CsNbB2O6 [#31], electron trapped by its own lattice distortion by r²SCAN -> polaron self-trapping energy 0.27 eV, trap level below the conduction band edge 1.31 eV, distortion energy E_dist 1.04 eV
ordered MoSe1.5S0.5 [#187], (0001)-oriented surface, terminated by Se over Mo, Se and S, from the bulk band edges by HSE06 -> conduction band minimum below the vacuum level 4.72 eV
Ba8V7O22 [#12], (001)-oriented surface, terminated by Ba over O, from the bulk band edges by r²SCAN+U (remark: The ionisation energy lies outside the usual range, so it may be wrong) -> ionization potential (IP) 1.67 eV
KNaS [#62], manganese replacing sodium, defect formation energy minimized over growth conditions by r²SCAN with HSE06 band edges (remark: further charges may be stable) -> formation energy at the VBM for charge state +2 -1.86 eV, formation energy at the VBM for charge state +1 -1.87 eV, formation energy at the VBM for charge state 0 1.71 eV
Y2ScN3 [#71], (103)-oriented surface, terminated by Y2ScN3 over Y2ScN3 by r²SCAN -> E_surf 1.12 J/m^2
MnAl2Se2S2 [#5], (12-1)-oriented surface, terminated by MnAl2Se2S2 over MnAl2Se2S2, from the bulk band edges by r²SCAN -> ionization potential (IP) 6.62 eV
platinum manganese (MnPt) [#123], Si in dilute solid solution by r²SCAN (remark: it replaces Mn; with a chemical potential of -1.23 eV for the replaced atom) -> solution enthalpy referenced to the pure solute element -0.16 eV
BaPb2(CO3)2F2 [#166], (01-12)-oriented surface, terminated by F over PbO and C by r²SCAN+rVV10 -> occupied surface-state energy relative to the VBM 0.24 eV, depth of empty surface states below the conduction band minimum 0.41 eV, mean in-plane tensile surface stress 0.5 N/m
Sr2CuRuO6 [#87], (001)-oriented surface, terminated by O over 2 Sr by r²SCAN -> work function Φ 3.36 eV
barium trisulfide (BaS3) [#113], (101)-oriented surface, terminated by S over Ba, from the bulk band edges by HSE06 -> ionization potential (IP) 5.08 eV
MgBeSe2 [#122], vacant selenium site by r²SCAN with HSE06 band edges (remark: further charges may be stable) -> full width at half maximum of the emission band at 300 K for electron capture at charge +2 0.56 eV
scandium orthovanadate (ScVO4) [#63], interstitial hydrogen atom by r²SCAN with HSE06 band edges -> photoluminescence linewidth at 300 K for recombination of a valence-band hole with the defect in charge state 0 0.80 eV